arsenopyrite-type FeAsSe, at 300 kelvin; r²SCAN; lattice thermal conductivity 25 W/m·K; lattice contribution to thermal conductivity in the isotopically pure limit 27 W/m·K; κL at 100 nm grain size 14 W/m·K; thermal diffusivity of the lattice 10 mm²/s; CV per unit volume 2.38 MJ/(m³ K); mode-heat-capacity-weighted average anharmonic linewidth as a percentage of frequency 0.25